Crystal & System & Theory & Remark & Result \\
\hline
gallium nitride (GaN) & $\mathrm{Be_{Ga}}$–$\mathrm{V_{N}}$ center, net spin 0 μB at charge +2 and 1 μB at charge +1 & r2SCAN & one charge is never the lowest (negative U); such barriers missed their lab check, and real ones can be far lower & electron capture barrier from Marcus theory (initial charge state +2) 0.24 eV; E$_{b}$,p (classical, CC diagram, q = +1 before capture) 0.04 eV; ΔE$_{b}$ for h⁺ capture (Marcus), initial charge state +1 0.04 eV \\
pristine β-Ga$_{2}$O$_{3}$(010) & surface Ga atom (bonded to 3 O, and to O of the adsorbate; 0.1 Å below the adsorbate-free surface's top heavy atom) beside intact adsorbed acetylacetone (enol), coverage 0.73 per nm² & r2SCAN on r2SCAN+rVV10 geometries & the surface is metastable, as it has a lower form; at best metastable, as a reacted form is lower; a bond of the surface opens & ground-state QTAIM charge of Ga 1.91 e; Ga Bader charge (core-hole state, incl. hole charge) 2.31 e \\
otherwise hydrogen-covered silicon (110) face & band of the antisymmetric stretch of H bonded to B and Ge (one mode per cell) at the reacting site after the step B2H6(g) → BH3* + BH3(g) (at two bonded surface atoms (bare Ge and bare Ge)), 1.3 nm² cell & rev-vdW-DF2 & not checked against measurements; the product may have lower forms & IR intensity per cell with the field normal to the surface 17 km/mol \\
W(110)/a-Al$_{2}$O$_{3}$/W(110) stack with 6.2 extra O atoms per nm² & Al atom (bonded to 4 O at 1.75 to 1.88 Å and 1 H at 1.80 Å; bonded to the added H; 2.8 Å into the amorphous Al2O3 from the electrode's outer plane) at H on O's site (1.5 Å into the amorphous Al2O3 from the electrode's outer plane) in a stack & PBEsol ΔSCF on r2SCAN geometries & atoms' shifts narrowly missed their lab check; one small model of the interface; the stack has a lower, rebuilt form; includes a wider rearrangement of the stack; atoms move off their sites; the frozen core made Al's shifts 12% off in test molecules & Al 2p chemical shift relative to the same atom in the absence of the defect -0.25 eV; ΔE$_{B}$^initial(Al 2p) vs. the same atom without the defect 0.01 eV; final-state relaxation contribution to the Al 2p BE shift vs. the same atom with no defect -0.26 eV \\
initially bare amorphous HfO2, after adsorbing 5.0 HBr per nm² & removal of one surface atom as H2O(g), 1.20 nm² cell & r2SCAN+rVV10 & not checked against measurements; a rebuilt layer, which a real surface needn't reach; an upper bound; one patch of a glass that a learned potential made & lowest removal energy found among the sites, with any ligands supplied by the surface 1.56 eV \\
oxygen interstitial near the interface between monoclinic HfO$_{2}$(001) and amorphous SiO$_{2}$ & 2.1 Å into the monoclinic HfO2 from interface 1, bonded to 1 O at charge +2, bonded to 1 Hf + 2 Si at charge -2, Fermi level at the VBM of monoclinic HfO2, against O2 molecules & HISS & one site in one model; its depth differs with its charge; not checked against measurements & defect formation energy in charge state +1 -1.00 eV \\
β-SiC & $\mathrm{N_{C}}$–$\mathrm{V_{Si}}$ center, 3C polytype, charge -1, spin 1, about C3v symmetry, nucleus: Si with 4 C at 1.88 to 1.89 Å, 4.66 Å from the atom with the most spin, mean of 6 alike & DD-PBE0 on HSE06 geometries & - & Voronoi spin population of the atom 0.004 electrons \\
low-cristobalite SiO$_{2}$(101) (single-silanol coverage: 4.9 nm⁻²) & band of the bend of OH bonded to Mg and Si (one mode per cell) at the reacting site after the step O-SiMe3* + MgCp2 → O-Mg(C5H5)* + Si(C5H5)Me3 (earlier: SiMe3(NMe2) binds at O-H and loses NMe2 as HNMe2), 1.6 nm² cell & PBEsol & not checked against measurements; the product may have lower forms & IR intensity per cell with the field normal to the surface 84 km/mol \\